Within r2SCAN meta-GGA, Sn on Hf's site in monoclinic HfO2 (P21/c) (in its lowest form at each charge) (remark: not checked against measurements) is found to have a lowest principal value of the elastic dipole (positive if it expands the crystal) (charge 0) of -1.8 eV, a middle principal value of the elastic dipole (positive if it expands the crystal) (charge 0) of 0.0 eV and a highest principal value of the elastic dipole (positive if it expands the crystal) (charge 0) of 2.4 eV.
Within HSE06 hybrid DFT, the carbon vacancy complexed with substitutional phosphorus on the silicon site (V<sub>C</sub>–P<sub>Si</sub>) in 4H-carborundum (energetically preferred configuration in each charge state) (remark: not checked against measurements) is found to have a lowest principal value of the elastic dipole (positive if it expands the crystal) (charge -1, Fermi level at the valence band top) of -22.5 eV, a middle principal value of the elastic dipole (positive if it expands the crystal) (charge -1, Fermi level at the valence band top) of 2.8 eV and a highest principal value of the elastic dipole (positive if it expands the crystal) (charge -1, Fermi level at the valence band top) of 9.3 eV.